Within HISS, substitutional C on the N site in Sr3IrN3 in P6_3/m, hexagonal (1 in 12) (remark: doubtful: the cell isn't fully relaxed) is found to have a D(E) averaged from about 0.4 eV below to about 0.4 eV above EF of 0.155 states/eV per atom.
layered LiMoO2 in R-3m was studied in GGA-PBEsol, where its D(E) averaged from about 0.2 eV below to about 0.2 eV above EF equals 0.240 states/eV per atom and its average Fermi velocity equals 6.606 10⁵ m/s.